We ran harmonic transition-state theory on r²SCAN+rVV10//rev-vdW-DF2 on the reaction Ru(EtCp)* → Ru* + (EtCp)* on Ru(10-11) (remark: the same calculation in rev-vdW-DF2 missed its lab check on barriers; an earlier saddle may be higher; only an estimate, as no saddle converged) and found that its log10(k_1/s⁻¹), forward step, T = 200 °C is 0.2, its log10(k_1/s⁻¹), forward step, T = 300 °C is 2.4, its log10(k_1/s⁻¹), forward step, T = 400 °C is 3.9 and its log10 of the reverse reaction rate per site in s⁻¹ at unit coverages and 300 °C is 1.1.

We ran r²SCAN ΔSCF on r²SCAN+rVV10 geometries on a C atom (bonded to H, O and 2 C; one of 4 alike) of intact adsorbed Hf(OiPr)4 on α-cristobalite SiO2(101) slab with single (Q3) silanols at a coverage of 4.9 nm⁻² (surface coverage 0.61 nm⁻²) (remark: its lab check passed, but had no case like this; at best metastable, as a reacted form is lower) and found that its C 1s binding energy (referenced to the vacuum level of the adsorbate-free surface, calibrated to one measured line) is 291.61 eV.

When an O atom (bonded to 3 In; 1.90 Å from the defect) at interstitial H (charge -1; as a hydroxyl; nearest metals In at 2.5 Å, In at 2.8 Å, In at 2.8 Å, In at 3.1 Å and In at 3.4 Å) in amorphous oxide of In and Zn in the atomic ratio 2:1 is calculated with DFT-r2SCAN (remark: such values missed their lab check; a learned potential made the glass; metals trap two of the electrons, and in HSE06 such forms are almost never as stable as charge +1; includes a lasting rearrangement of the glass), the ¹⁷O QCC (C_Q) is 4.00 MHz and the EFG tensor asymmetry is 0.75.

When polar orthorhombic (Pca21) ZrO2 with Al on 6.25% of the cation sites, Si on 3.12% of the cation sites and compensating vacancies on 1.56% of the O sites (stress-free, one quasi-random Zr29Al2SiO63 cell, single domain, axis 1 the long one and 3 along the polarization as counted from fluorite) is calculated with r²SCAN+rVV10 (remark: not checked against measurements; the polar phase is strongly distorted), the piezoelectric coefficient d33 is -2.0 pm/V, the piezoelectric coefficient d31 is -0.2 pm/V, the piezoelectric coefficient d32 is -4.2 pm/V, the piezoelectric coefficient d15 is -4.7 pm/V, the piezoelectric coefficient d24 is 14.2 pm/V and the film piezoelectric modulus d33,f under substrate clamping, along c is -3.66 pm/V.

We ran DFT-HSE06 on the C_i–B_Si center in diamond cubic Si (space group Fd-3m) (charge 0, spin 1/2, about C2v symmetry, nucleus: C with 1 B at 1.47 Å and 2 Si at 1.87 Å, part of the defect and with the most spin) and found that its A(¹³C) principal value (smallest in magnitude) is 7.93 MHz, its ¹³C hyperfine principal value A_2 (intermediate in magnitude) is 8.97 MHz, its largest-magnitude principal value of the ¹³C hyperfine tensor is 159 MHz and its core spin-polarisation contribution to the ¹³C Fermi contact term is -59.5 MHz.

When interstitial H next to interstitial N in monoclinic HfO2 (space group P21/c) (charge +1, spin 1/2, about C1 symmetry, nucleus: O with 4 Hf at 2.15 to 2.27 Å, 2.58 Å from the atom with the most spin) is calculated with DFT-HSE06 (remark: this charge is never the stable one), the spin-up minus spin-down p occupation in the atom's PAW sphere is 0.031 electrons.

We ran DFT-r2SCAN on an O atom (bonded to 2 In and 1 Ga; to 3 In and 1 Ga without the defect; 3.65 Å from the defect) at interstitial H (charge -1; as H on metal; nearest metals Ga at 1.8 Å, In at 1.9 Å, Ga at 2.7 Å, Zn at 3.0 Å and In at 3.1 Å) in amorphous InGaZnO4 (remark: not checked against measurements; a learned potential made the glass; usually not the lowest form at this charge; without the cell's charged background, about 0.2 eV higher per unit of positive charge; with the core hole its sign may differ) and found that its initial-state chemical shift of the O 1s binding energy from its mean in the defect-free film is -0.26 eV and its initial-state O 1s core-level shift (CLS) from the same atom's binding energy in the pristine structure is -0.31 eV.

When an unsupported 6-cation-layer (001) slab cleaved from ferroelectric o-Hf0.5Zr0.5O2 (Pca21) (P_s along c, interleaved Hf and Zr atomic layers, each surface carrying 3 H2O and the positive one donating 1 H⁺ to the negative one, counts per 26 Å² cell) is calculated with one-shot HSE06 on r²SCAN+rVV10 orbitals and geometries (remark: not checked against measurements; some molecules are loosely bound and turn easily; sensitive to the arrangement of H; the k-mesh can miss a band edge), the E_vac − E_CBM(bulk) at the positive polar face is 1.27 eV and the EA (bulk band edge, negative polar face) is 0.33 eV.

When a surface Rh atom (bonded to 9 Rh, and to Cl of the adsorbate; 0.1 Å above the adsorbate-free surface's top heavy atom) beside intact adsorbed HCl on bare Rh(111) (coverage 1.01 per nm²) is calculated with r²SCAN on r²SCAN+rVV10 geometries (remark: at best metastable, as a reacted form is lower), the ground-state Bader charge of Rh is 0.03 e and the Bader charge of Rh with the core hole (hole charge included) is -0.08 e.

When the gas-phase ion-pair formation e⁻ + TaCl2Br2 → TaCl2Br⁺ + Br⁻ + e⁻ is calculated with CCSD(T)//ωB97X-D3(BJ) (remark: not checked against measurements), the thermodynamic threshold (T = 0 K) is 7.86 eV.

We ran PBEsol + Boltzmann transport with a constant mean free path on In1 Ni2 Ti1 (space group Fm-3m) (r2SCAN-optimized geometry) (remark: not checked against measurements; the lattice has imaginary phonons at 295 K in one or more functionals) and found that its transverse orbital magnetoresistance ratio averaged over three axes for field times mean free path of 100 T nm is 1.4 %, its transverse orbital magnetoresistance ratio averaged over three axes for field times mean free path of 1000 T nm is 39 %, its longitudinal orbital magnetoresistance Δρ/ρ at Bℓ = 100 T nm, averaged over three axes is 0.91 % and its longitudinal orbital magnetoresistance Δρ/ρ at Bℓ = 1000 T nm, averaged over three axes is 14 %.

We ran HSE06-D3//r²SCAN+rVV10 on GeH4 adsorbed on the clean β-Ga2O3(010) surface (intact molecule, surface coverage 0.73 nm^-2) (remark: not checked against measurements; the surface is metastable, as it has a lower form; at best metastable, as a reacted form is lower in r2SCAN+rVV10) and found that its E_slab+ads − E_slab − E_ads,free is -0.72 eV.